We ran rev-vdW-DF2 on an ordered monolayer of the phosphonic acid C18H39O3P (R-PO(OH)2 → RPO3H* + ½ H2, R = octadecyl) on uncoated θ-TaN(0001) whose outermost layer is Ta (3.36 molecules per square nanometre, with 1 in the computational cell) (remark: this kind of calculation missed its lab check; a packing that reacted further is lower, so the layer may not last) and found that its monolayer thickness (from the uncoated surface's top atom to the molecules', not counting H) is 17.1 Å.
We ran harmonic transition-state theory on r2SCAN+rVV10//rev-vdW-DF2 on CH<sub>3</sub>CH(CH<sub>3</sub>)OH* → CH<sub>3</sub>C(CH<sub>3</sub>)OH* + H* on Ir(111) precovered with 2.9 CH<sub>2</sub>CHCH<sub>2</sub>/nm² (1.03 nm² surface supercell) (remark: the same calculation in rev-vdW-DF2 missed its lab check on clean surfaces' barriers; the layer rearranges into a higher form than its reference, and a lower one may exist; may be too fast, as any rise to the separated fragments isn't counted) and found that its log10 of the forward rate constant in s⁻¹ (200 °C) is 3.3, its log10 of the forward rate constant in s⁻¹ (300 °C) is 5.0, its log10 of the forward rate constant in s⁻¹ (400 °C) is 6.2 and its log10 of the reaction probability per collision from the gas (300 °C, if the layer doesn't block it) is -6.0.
We ran PBE0-D3(BJ) on r2SCAN+rVV10 geometries on the reaction As-Se + H2 → As-H + H-Se of one molecule with one As-Se bond in a-As<sub>2</sub>Se<sub>3</sub> (for one 2.67 Å As–Se bond chosen for its low-energy transition state, attacked As coordinated by 3 Se, leaving Se by 2 As, As–Se–As angle 108°) (remark: barely checked against measurements; a learned potential made the glass; probably about 0.2 eV too low, to judge by coupled cluster on molecules) and found that its transition-state energy (relative to the free gas and the empty glass) is 1.10 eV and its activation barrier (from the molecule's lowest state beside the bond) is 0.90 eV.
When the etch step *AlF + HF(g) → *AlF-F + H (on 1 O) (HF splitting its H-F bond; once the site has reacted with 1 HF) on bare amorphous Al2O3 (at a site with one Al that starts bonded to F at 1.66, O at 1.71, O at 1.79 and O at 1.83 Å, 1.11 nm² cell) is calculated with r2SCAN+rVV10 (remark: not checked against measurements; one patch of a glass that a learned potential made), the activation barrier (from the adsorbed state) is 0.33 eV, the transition-state energy (relative to the separated reactants) is -0.68 eV and the reverse barrier is 0.54 eV.
We ran r2SCAN+rVV10//rev-vdW-DF2 on solid La(bipy)(hfac)3 (ordered P-1 representation of a disordered molecular crystal, 4-formula-unit primitive cell, hypothetically packed as in the analogous Tb compound) (remark: the same calculation in rev-vdW-DF2 missed its lab check on differences between like compounds) and found that its static sublimation energy (no vibrations) is 204.1 kJ/mol and its sublimation enthalpy at 298 K (estimated as the static energy minus 2RT) is 199.1 kJ/mol.
We ran PBEsol on r2SCAN+rVV10 geometries on a vacuum-separated ZrO<sub>2</sub> (101) slab containing 8 cation planes and constructed from the non-centrosymmetric orthorhombic structure (space group Pca2_1) (polar direction c, strained -1.5% along both in-plane directions, no surface passivation) (remark: not checked against measurements) and found that its energy of the equally strained crystal that it was cut from relative to the bulk monoclinic (P21/c) phase without strain is 64.1 meV per cation.
When interstitial C near the interface of SiO2 on Si3N4 (1.3 Å into the amorphous SiO2 from interface 2, bonded to 1 N + 1 O + 1 Si at charge +2, bonded to 1 O + 2 Si at charge -2) is calculated with r2SCAN (remark: one site in one model; the same calculation in HSE06 missed its lab check), the transition level above valence band of amorphous Si3N4 (-1/-2) is 3.13 eV.
When oxygen vacancy (V_O) close to the interface between amorphous ZrO<sub>2</sub> and amorphous Al<sub>2</sub>O<sub>3</sub> (site in the amorphous ZrO<sub>2</sub> film, 0.6 Å off interface 1, CN = 3 (Zr)) is calculated with HSE06 (remark: one site in one model), the net spin moment (charge state 0) is 0.00 μB and the shortest distance across the vacancy, Zr-Zr (charge state 0) is 3.23 Å.
When interstitial Cl in cubic BAs (F-43m) (charge +1) is calculated with PBEsol (partly with r2SCAN force constants) + T-matrix (remark: not checked against measurements; from a small supercell, whose images affect the defect strongly; rough, as an atom is too loosely held to be harmonic), the lowest resonant phonon-scattering frequency (sharp or broad, from the scattering phase shifts) is 1.7 THz.
When aqueous Si-O scission with F⁻ as the etching species (SiF<sub>3</sub>-OSiH<sub>3</sub> cluster for SiO<sub>2</sub>) (+1 explicit H2O, [etchant] = 1 M, associative route) is calculated with ωB97M-V/C-PCM//B3LYP-D4 (remark: this method missed its lab check; with so few waters the separated reactants lie too high, so the etchant seems too reactive), the Gibbs energy of the reactant complex relative to the separated reactants (25 °C) is 29.2 kJ/mol, the Gibbs energy of the first intermediate relative to the separated reactants (adduct, 25 °C) is -55.5 kJ/mol, the Gibbs energy of the second transition state relative to the separated reactants (Si-F forms and H transfer, 25 °C) is 13.3 kJ/mol, the Gibbs energy of the second intermediate relative to the separated reactants (adduct, 25 °C) is -59.6 kJ/mol, the Gibbs energy of the third transition state relative to the separated reactants (H transfer, 25 °C) is -1.7 kJ/mol and the Gibbs energy of the third intermediate relative to the separated reactants (adduct, 25 °C) is -35.9 kJ/mol.
We ran rev-vdW-DF2 on Al(CH3CH(CH2)CH3)3 adsorbed on Al-terminated RuAl(100) precovered with 1.2 chd per nm² (1.61 nm² cell, chd: 1,3-cyclohexadiene) and found that its longest Al-C bond length within the adsorbate is 2.00 Å and its longest C-C bond length within the adsorbate is 1.54 Å.
We ran r2SCAN with half a core hole on an O atom (neighbours Zn at 2.00 Å (which has 4 O), Zn at 2.05 Å (4 O), In at 2.20 Å (6 O), In at 2.22 Å (5 O)) in amorphous In-Zn-O with In:Zn = 1:2 (pristine, quenched model 7, 1 eV broadening, energies calibrated against the measured ZnO peak) (remark: not checked against measurements; a learned potential made the glass) and found that its peak cross-section of the O K-edge absorption (1st of 3 peaks) is 1.17 Mb, its peak cross-section of the O K-edge absorption (2nd of 3 peaks) is 0.84 Mb and its peak cross-section of the O K-edge absorption (3rd of 3 peaks) is 0.76 Mb.
When magnesium at the scandium position in bixbyite Sc<sub>2</sub>O<sub>3</sub> (Sc site with 6 O ligands, mean bond length 2.12 Å, net spin moment 1 μB when the charge is 0 and 0 μB when it is -1, metastable geometry at charge -1) is calculated with r2SCAN (remark: the same atoms are lower as another defect; such energies were too low in their lab check), the vertical emission energy if radiative (electron capture at charge 0) is 3.36 eV and the vertical photoionization energy (hole release from charge 0) is 1.08 eV.
When tantalum at the hafnium position complexed with tin at the hafnium position in monoclinic HfO<sub>2</sub> (spin state with total moment 1 μB for defect charge 0 and 0 μB for defect charge -1) is calculated with r2SCAN (remark: one charge is never the lowest (negative U); the host also self-traps holes; such values missed their lab check), the emission width at 0 K (hole capture at charge -1) is 0.55 eV.
When tetragonal P42/nmc Hf<sub>0.5</sub>Zr<sub>0.5</sub>O<sub>2</sub> with Sc substituting 12.5% of the cation sites and charge-compensating vacancies on 3.12% of the O sites (film constrained in plane to the (001) net of the polar phase, biaxially strained by -2%, own lowest-energy orientation, alloy modeled by one Hf<sub>14</sub>Zr<sub>14</sub>Sc<sub>4</sub>O<sub>62</sub> SQS) is calculated with LDA (remark: the same calculation in r2SCAN+rVV10 missed its lab check; the polar phase is strongly distorted), the energy relative to the polar Pca21 film is -28.2 meV per formula unit.
When a nitrogen vacancy complexed with scandium at the gallium position in wurtzite GaN (#186) (charge state -1, S = 1, approximately Cs symmetry) is calculated with PBEsol on HSE06 geometries (remark: the ground state is unsure), the net spin on all the Ga atoms is 0.92 electrons, the net spin on all the N atoms is 0.63 electrons and the net spin on all the Sc atoms is 0.45 electrons.
When La_Hf in a stack of (010)-oriented m-HfO<sub>2</sub> between (001)-oriented TiN electrodes with an O excess of 3.7 nm⁻² (in m-HfO<sub>2</sub>, 5.9 Å from the outermost atomic plane of the electrode at interface 1, coordinated by 7 O, 9.4×10¹³ cm⁻²) is calculated with r2SCAN (remark: one site in one model), the charge state at the electrode's Fermi level is -1 e, the number of Bader electrons that the electrode gains from the defect is -0.40, the Bader charge of the La atom is 2.13 e and the length of the La atom's shortest bond, to O is 2.210 Å.
We ran HSE06-D3//r2SCAN+rVV10 on Cl<sub>2</sub> on Ge(100)-(2×1) bearing an OH–H pair on every dimer in the same-side (non-alternating) arrangement along the row (coverage 0.78 per nm², reacted: split into Cl (on Ge) and Cl (unbound), 1 Cl-Cl bond opened) (remark: not checked against measurements; other products may be lower) and found that its reactive adsorption energy from the gas (negative if exothermic) is -3.16 eV.
We ran optB88-vdW//rev-vdW-DF2 on the reaction AlH3(N(CH3)3)* → AlH3* + N(CH3)3* on Al/Rh-terminated RhAl(110) precovered with 3.0 CH2CHCH2 per nm² (1.01 nm² surface supercell) (remark: the same calculation in rev-vdW-DF2 missed its lab check on clean surfaces' barriers; only an estimate, as no saddle converged) and found that its activation barrier from the adsorbed reactant is 0.70 eV, its energy of the transition state relative to the gas-phase reactant is -1.53 eV and its energy of the transition state less that on the clean surface, both relative to the gas is 0.61 eV.
We ran harmonic transition-state theory on optB88-vdW//rev-vdW-DF2 on the reaction SiHCl<sub>3</sub>* → SiCl<sub>3</sub>* + H* on Ni/Si-terminated NiSi(111) precovered with 1.9 (EtCp) per nm² (1.54 nm² surface supercell) (remark: the same calculation in rev-vdW-DF2 missed its lab check on clean surfaces' barriers; any barrier to entering the layer is left out; the saddle is mainly another motion than the bond's breaking; may be too fast, as any rise to the separated fragments isn't counted) and found that its log10 of the reaction probability per collision from the gas (300 °C, if the layer doesn't block it) is -1.2.
When the reaction Co(iPr-amd)2* → Co(CH3CH(CH2)NC(CH3)NCH(CH3)CH3)(iPr-amd)* + H* on Co/Si-terminated CoSi(100) precovered with 2.6 CH3 per nm² (1.56 nm² cell, iPr-amd: N,N'-diisopropylacetamidinate) is calculated with optB88-vdW//rev-vdW-DF2 (remark: the same calculation in rev-vdW-DF2 missed its lab check on clean surfaces' barriers; a bond is so stretched that an adsorbate may be little more than its pieces), the activation barrier from the adsorbed reactant is 1.25 eV.
We ran LC-ωPBE-D3(BJ)/SMD//B3LYP-D4 on the wet-etch step in which H<sub>3</sub>PO<sub>4</sub> and H<sub>3</sub>O⁺ in water jointly break the Si-O bond of the SiO<sub>2</sub> cluster model Si(OSiH<sub>3</sub>)F<sub>2</sub>-OSiH<sub>3</sub> (microsolvated by 3 additional H2O, c(preassociated etchant) = 1 mol/L, associative path) (remark: this method missed its lab check) and found that its Gibbs energy of the reactant complex relative to the separated reactants (25 °C) is 32.0 kJ/mol, its Gibbs energy of the first transition state relative to the separated reactants (Si-O forms, 25 °C) is 62.7 kJ/mol, its Gibbs energy of the second intermediate relative to the separated reactants (adduct, 25 °C) is 50.8 kJ/mol, its Gibbs energy of the third intermediate relative to the separated reactants (adduct, 25 °C) is 62.7 kJ/mol and its Gibbs energy of the third transition state relative to the separated reactants (Si-O breaks, 25 °C) is 70.7 kJ/mol.
We ran r2SCAN on HSE06 geometries on technetium at the gallium position in monoclinic Ga<sub>2</sub>O<sub>3</sub> (charge +2, spin 1, on the Ga site with 6 O at a mean 2.00 Å, about C1 symmetry, nucleus: Ga with 6 O at 1.91 to 2.16 Å, 3.13 Å from the atom with the most spin) (remark: the isotropic part lacks core polarization; in a test radical the isotropic part was over 25% off the all-electron value) and found that its isotropic ⁶⁹Ga hyperfine coupling a is 57.2 MHz and its axial ⁶⁹Ga hyperfine coupling b (A∥ = a + 2b) is 2.17 MHz.
When the elementary step CHNH<sub>2</sub>* → NH<sub>2</sub>* + CH* over Al/Cu-terminated CuAl<sub>2</sub>(101) (θ phase) is calculated with rev-vdW-DF2, the C-N distance in the transition state (breaking bond) is 2.16 Å, the magnitude of the transition state's imaginary frequency (rigid slab) is 305 cm-1, the net Bader charge on the adsorbate in the transition state is -1.60 e and the zero-point correction to the forward barrier is -0.12 eV.